{"compound": "tetragonal CaSm16Zn7Sb32", "space_group": "I-42m, #121", "system": "non-spin-polarized", "method": "r²SCAN+rVV10", "theoretical density [g/cm³]": 7.38, "N(EF) [per eV per atom]": 0.378}
{"compound": "tetragonal CuMg2GaSe4", "space_group": "I-42m, #121", "method": "HSE06+D3", "net magnetic moment μ [μB/atom]": 0.00}
{"compound": "Ba3InN", "space_group": "P4/mbm", "system": "neutral N vacancy", "method": "r2SCAN", "M_tot(with vacancy) − M_tot(pristine) [μ_B]": 0.00}
{"compound": "triclinic RbBi4Cu3W8O32", "space_group": "P-1, #2", "method": "r2SCAN", "atomic volume [Å3/atom]": 13.7}
{"compound": "tetragonal Er2CuGa", "space_group": "P4/mmm, #123", "method": "r2SCAN", "atomic volume [Å3/atom]": 20.8}
{"compound": "tetragonal LiCuIn2S4", "space_group": "I-4, #82", "method": "r2SCAN", "remark": "no self-trapped carrier was found", "self-trapped hole (STH) binding energy [eV]": 0.00}
{"compound": "Hg8Zn3CoTe12", "space_group": "P1", "method": "HSE06", "calculated bandgap [eV]": 0.88}
{"compound": "Zr2AlC MAX phase", "space_group": "P63/mmc, #194", "system": "Al self-interstitial", "method": "r2SCAN", "binding energy of a single interstitial Al atom [eV]": 1.11, "intercalation voltage for one added Al atom [V]": 0.37, "change in cell volume induced by one extra aluminum atom [Å3]": 6.3, "Al-induced change in net cell magnetic moment (one atom added) [μ_B]": 0.00}
{"compound": "orthorhombic Nb3SiN", "space_group": "Cmcm, #63", "method": "r2SCAN", "theoretical density [g/cm³]": 7.56, "energy above the lowest-energy combination of other phases [meV/atom]": 29, "cohesive energy per atom [eV atom⁻¹]": 6.68, "N(EF) [per eV per atom]": 0.36}
{"compound": "HgCd3Pb2", "space_group": "R-3m", "system": "(0001) surface, another cut", "method": "r2SCAN", "surface formation energy [J/m2]": 0.27}
{"compound": "orthorhombic La3CoGe3", "space_group": "Imm2, #44", "method": "r2SCAN", "net magnetic moment μ [μB/atom]": 0.04}
{"compound": "stannite-type Cu2CdGeTe4(001) surface", "method": "RPBE", "remark": "relaxed again to a volume 9% larger than its try's", "ΔE_O (RPBE) [eV]": 1.425, "adsorption energy of OOH calculated with the RPBE functional [eV]": 4.35, "ΔE_O* − ΔE_OOH* from RPBE [eV]": -2.92}
{"compound": "hexagonal La7Ni3", "space_group": "P63mc, #186", "method": "r2SCAN", "net magnetic moment μ [μB/atom]": 0.00}
{"compound": "orthorhombic Ti3GaC", "space_group": "Cmcm, #63", "system": "dilute solid solution of manganese", "method": "PBEsol", "Mn solution energy E_sol [eV]": 0.48, "solution energy of Mn referenced to its chemical potential at saturation [eV]": 0.98, "Mn-induced volume change per dopant atom [Å3]": -4.4}
{"compound": "rhombohedral Hg3In2Se6(02-21) surface", "space_group": "R3, #146", "method": "r²SCAN+rVV10", "remark": "perhaps lowered by a distortion", "surface formation energy [J/m2]": 0.41}
{"compound": "hexagonal Hf2Al3C4", "space_group": "P63/mmc, #194", "method": "PBEsol", "shear modulus G [GPa]": 161, "modulus of elasticity in tension [GPa]": 383}
{"compound": "trigonal ordered CdSe0.8S0.2", "space_group": "P3m1, #156", "method": "r²SCAN+rVV10", "compression modulus [GPa]": 55}
{"compound": "orthorhombic Ba2PN3", "space_group": "Cmce, #64", "method": "HSE06", "calculated bandgap [eV]": 2.49}
{"compound": "cubic Ti6InBi(111) surface", "space_group": "Pm-3, #200", "method": "r2SCAN", "vacuum work function [eV]": 3.70}
{"compound": "monoclinic Tl2PbHfSe4", "space_group": "C2/c, #15", "method": "r²SCAN+rVV10", "shear modulus G [GPa]": 24, "modulus of elasticity in tension [GPa]": 61}
{"compound": "orthorhombic barium digermanate", "space_group": "Cmce, #64", "system": "gap: HSE06, wavelength: 589, thickness: 500", "method": "r²SCAN with independent particles and HSE06's gap, at 589 nm", "refractive index at 589 nm (for photon energies below the direct gap)": 1.92, "birefringence Δn at 589 nm for a photon energy below the direct gap": 0.031}
{"compound": "rhombohedral La2Rh3Cu(10-14) surface", "space_group": "R-3m, #166", "method": "r2SCAN", "surface formation energy [J/m2]": 1.39}
{"compound": "rhombohedral GdBN2(10-11) surface", "space_group": "R-3c, #167", "system": "against: InP", "method": "band alignment (HSE06, as a correction to r²SCAN+rVV10)", "conduction-band discontinuity ΔEC with respect to InP (HSE06 hybrid functional) [eV]": 1.68, "valence-band discontinuity ΔEv seen by holes from InP (HSE06 hybrid functional) [eV]": 0.19, "barrier height min(Φe, Φh) from InP at the HSE06 level [eV]": 0.19}
{"compound": "chromium(III) vanadate-III", "system": "neutral vacancy on the O sublattice, oxygen chemical potential at its upper limit", "method": "r²SCAN+U", "defect formation energy [eV]": 4.81}
{"compound": "orthorhombic La4Ni3Au", "space_group": "Pmm2, #25", "method": "r2SCAN", "net magnetic moment μ [μB/atom]": 0.00}
{"compound": "monoclinic MgZn2S3", "space_group": "Cc, #9", "method": "DD-r²SCANH with spin-orbit coupling", "calculated bandgap [eV]": 4.45}
{"compound": "tetragonal Sm2CoGa8", "space_group": "P4/mmm, #123", "method": "r2SCAN", "formation energy from the elements [eV atom⁻¹]": -0.48}
{"compound": "Tl16Hg7TcTe16", "space_group": "P1", "method": "r2SCAN", "formation energy from the elements [eV atom⁻¹]": -0.23}
{"compound": "rhombohedral Bi3AsTe6(0001) surface", "space_group": "R3m, #160", "method": "HSE06, as a correction to r²SCAN+rVV10", "remark": "from the mean of two unlike faces", "HSE06 ionization potential [eV]": 4.79, "E_vac − EC (HSE06) [eV]": 4.34}
{"compound": "monoclinic Hf15AgGe16", "space_group": "Cm, #8", "method": "r2SCAN", "compression modulus [GPa]": 131}
{"compound": "tetragonal Sc3Ir4Zn(110) surface", "space_group": "P4/mmm, #123", "method": "LDA", "surface formation energy [J/m2]": 2.22}
{"compound": "K3AlSe3", "space_group": "P21/c", "method": "HSE06", "calculated minimum direct band gap [eV]": 3.69, "calculated Eg^SOC [eV]": 3.50}